Crystal, Space group, Functional, Remark, Electron effective mass m* [m₀]
SrHfF6, Fm-3m, AM05, -, 0.65
BiLi2KS4, No. 121, r2SCAN, -, 0.65
PtZr3S3Se5, No. 156, r2SCAN, -, 0.63
Rh2Cl2I3Br, No. 1, r²SCAN+D3(BJ), -, 1.13
SnMg4GeO8, No. 216, MS1, -, 0.31
Ag2CsCl3, No. 71, GAM, -, 0.39
Ga2Ag2Te3S, No. 5, LDA, doubtful: the gap is so narrow that the bands may be inverted, 0.04
AuRb4Br2Cl, No. 10, LDA, doubtful, 0.55
PtBr2ClI, No. 12, rVV10, -, 0.58
RuRb4O4, No. 12, r2SCAN, doubtful, 4.13
W2SO5, No. 99, HSE06, doubtful, 0.32
AlGaScN3, No. 156, r2SCAN, -, 0.50
RhNaRb2I5Br, No. 8, TASK, doubtful, 1.16
Fr2K3Cl5, C2/m, PBEsol, -, 0.40
AlZn2AgO4, No. 121, r2SCAN, -, 0.27
CsTaOCl4, C2, PBEsol, doubtful, 1.73